## rhombohedral MgCdZn3Se5 (R3m), (11-20) surface plane, 8.2 Å thick film
PBEsol results
average nearest-neighbor distance: 2.431 Å
distance between the top and bottom atomic planes of the slab: 7.013 Å
smallest interatomic separation: 2.367 Å

## hexagonal Mg3Al (P63/mmc)
CHGNet 0.3.0 (machine-learned potential) results
highest Gamma-point phonon wavenumber of the calculated cell: 213.7 1/cm
ΔH_mix from the P63/mmc end members Mg and Al: -13.98 meV/atom

## monoclinic Pd2TeSe3 (P21), two-dimensional structure, 1-layer slab
optB88-vdW results
remark: doubtful: it includes the strain energy of another functional's geometry
formation energy from the elements: -0.05 eV atom⁻¹

## δ-molybdenum mononitride (P63mc), W_Mo defect (site 2 of 2), sublattice concentration 1/16
PBE results
lattice parameter a: 5.748 Å
cell parameter along the c axis: 5.674 Å
avg. dopant–NN distance (6 neighbors): 2.170 Å
atomic volume change ΔΩ/Ω0: 0.075 %